{"compound": "MnPdHg", "space_group": "P2_1/m, #11", "method": "DFT-r2SCAN", "total magnetic moment per atom [μB/atom]": 0.0}
{"compound": "InAl2P3", "space_group": "Cc, #9", "method": "DFT-r2SCAN", "density ρ [g/cm³]": 3.29, "energy above the convex hull of competing phases [meV atom⁻¹]": 3, "E_coh [eV/atom]": 3.92}